Calculated properties

Calculations on an indium-on-aluminum substitution (site 1 of 3) in monoclinic TiAl₅ (space group C2/m) (substituted fraction x = 1/30) with BEEF-vdW yield a density of states within about 0.4 eV of the Fermi level of 0.644 states/eV per atom.
Calculations on monoclinic MgAg₃ZnGa (space group P2₁/m) with rMS-RPBEl yield a density of states within about 0.4 eV of the Fermi level of 0.271 states/eV per atom.
Calculations on tetragonal SrPtAl₆ (space group P4/mmm) with HSE (remark: doubtful) yield a density of states within about 0.4 eV of the Fermi level of 0.226 states/eV per atom.
With GGA-PBEsol, we obtain for a cadmium-on-indium substitution (14-fold site) in tetragonal Y₅AgIn₄ (space group P4/mmm) (substituted fraction x = 1/16) a density of states within about 0.4 eV of the Fermi level of 0.729 states/eV per atom.
Calculations on an aluminum-on-ruthenium substitution in cubic Sr₂TiRuO₆ (space group Fm3̄m) (substituted fraction x = 1/4) with r²SCAN (remark: doubtful) yield a density of states within about 0.4 eV of the Fermi level of 0.186 states/eV per atom.
Calculations on a titanium-on-tantalum substitution (site 1 of 2) in 6R-TaS₂ (substituted fraction x = 1/8) with BEEF-vdW (remark: doubtful: the cells may differ in a second way, such as a distortion that only some of them made, so their differences needn't come from the stated change) yield a density of states within about 0.4 eV of the Fermi level of 0.498 states/eV per atom.
With GGA-PBEsol, we obtain for a cadmium-on-vanadium substitution in D022 VPt₃ (substituted fraction x = 1/8) a density of states within about 0.4 eV of the Fermi level of 0.934 states/eV per atom.
Calculations on cubic Ti₄Co₇Ge₆ (space group Im3̄m) with HSE yield a density of states within about 0.4 eV of the Fermi level of 0.612 states/eV per atom.
With PBEsol+SOC, we obtain for a gallium-on-germanium substitution in rhombohedral BaSrPtGe (space group R3m) (substituted fraction x = 1/7) a density of states within about 0.4 eV of the Fermi level of 0.780 states/eV per atom.
Calculations on an indium-on-silicon substitution (site 1 of 3) in orthorhombic Y₂FePt₃Si₄ (space group C222) (substituted fraction x = 1/12) with MS-PBEl (remark: doubtful: the average over energy may be far from the value at the Fermi level itself, and can even change the other way) yield a density of states within about 0.4 eV of the Fermi level of 0.394 states/eV per atom.
With r²SCAN, we obtain for a neutral vacancy on the hafnium sublattice in cubic ScHfCo₄ (space group F4̄3m) (24-atom host supercell) a density of states within about 0.4 eV of the Fermi level of 0.876 states/eV per atom, a spin polarisation near the Fermi level of -50.14 %, a net spin moment of the cell of 17.51 μB and a largest spin moment on one atom of 1.650 μB.
With HSE, we obtain for a zinc-on-gallium substitution (7-fold site) in monoclinic Y₃Cu₂Ga₇ (space group C2/m) (substituted fraction x = 1/21) a density of states within about 0.4 eV of the Fermi level of 0.281 states/eV per atom.